Calculated properties

[r2SCAN+rVV10] α-cristobalite SiO2(101) with a single-silanol density of 4.9 nm⁻², band of the bend of CH bonded to two C and Hf (the 6th highest in wavenumber of 6 such; 3 modes per cell) at the reacting site after the step O-Hf(C5H5)(NMe2)2* → O-HfH(C5H5)(NMe2)* + MeN=CH2 (earlier: HfCp(NMe2)3 binds at O-H and loses NMe2 as HNMe2), computational cell 1.6 nm² in area (remark: such values missed their lab check in r2SCAN+rVV10; the product may have lower forms): harmonic wavenumber of the band's lowest mode = 811 cm-1, harmonic wavenumber of the band's highest mode = 836 cm-1
[r2SCAN+rVV10] β-Si3N4(0001) with 6.0 NH2/nm² and 6.0 NH/nm², band of the rock of CH3 bonded to O (mixed with the bend of NH bonded to two Si; 7 modes per cell) at the reacting site after the step N-H* + Hf(OMe)4 → N-Hf(OMe)3* + MeOH, computational cell 1.5 nm² in area (remark: such values missed their lab check in r2SCAN+rVV10; the product may have lower forms): harmonic wavenumber of the band's lowest mode = 1169 cm-1, harmonic wavenumber of the band's highest mode = 1182 cm-1